r2SCAN gives Li2CeSc2Se6 (space group C2/m) an average Bader charge of Li of 0.91 e, an average Bader charge of Ce of 1.84 e, an average Bader charge of Sc of 1.81 e and an average Bader charge of Se of -1.21 e.
r2SCAN gives tetragonal MgZrPt$_{6}$ (space group P4/mmm) an average Bader charge of Mg of 1.65 e, an average Bader charge of Zr of 1.95 e and an average Bader charge of Pt of -0.60 e.
r2SCAN+U predicts that triclinic Li$_{4}$Ni$_{7}$O$_{14}$ (space group P$\bar{1}$) has an average Bader charge of Li of 0.91 e, an average Bader charge of Ni of 1.49 e and an average Bader charge of O of -1.00 e.
r2SCAN gives monoclinic Ba$_{3}$RhGa$_{3}$ (space group C2/m) an average Bader charge of Ba of 1.09 e, an average Bader charge of Rh of -1.19 e and an average Bader charge of Ga of -0.70 e.
r2SCAN+U+rVV10 predicts that RbSr3Cu4Cl12 (space group R32) has an average Bader charge of Rb of 0.89 e, an average Bader charge of Sr of 1.63 e, an average Bader charge of Cu of 0.72 e and an average Bader charge of Cl of -0.72 e.
r2SCAN+rVV10 predicts that monoclinic UBr2Cl2 (space group C2/m, No. 12) has an average Bader charge of U of 2.31 e, an average Bader charge of Br of -0.52 e and an average Bader charge of Cl of -0.63 e.
r2SCAN predicts that orthorhombic FeRhPt$_{14}$ (space group Amm2) has an average Bader charge of Fe of 1.03 e, an average Bader charge of Rh of 0.18 e and an average Bader charge of Pt of -0.09 e.
r2SCAN gives MgZnIn2 (space group P4/mmm) an average Bader charge of Mg of 1.52 e, an average Bader charge of Zn of -0.41 e and an average Bader charge of In of -0.56 e.
r2SCAN gives cubic NbFe$_{4}$Sn (space group F$\bar{4}$3m) an average Bader charge of Nb of 0.91 e, an average Bader charge of Fe of -0.19 e and an average Bader charge of Sn of -0.13 e.
r2SCAN+rVV10 predicts that ZnN4H8Te (space group P21) has an average Bader charge of Zn of 0.83 e, an average Bader charge of N of -0.80 e, an average Bader charge of H of 0.40 e and an average Bader charge of Te of -0.87 e.
r2SCAN predicts that orthorhombic Sc$_{3}$Ag$_{9}$Zn$_{2}$ (space group Immm) has an average Bader charge of Sc of 1.59 e, an average Bader charge of Ag of -0.57 e and an average Bader charge of Zn of 0.18 e.
r2SCAN+rVV10 gives CmAs (space group Fm-3m) a ⟨q$_{Bader}$⟩(Cm) of 1.57 e and an average Bader charge of As of -1.57 e.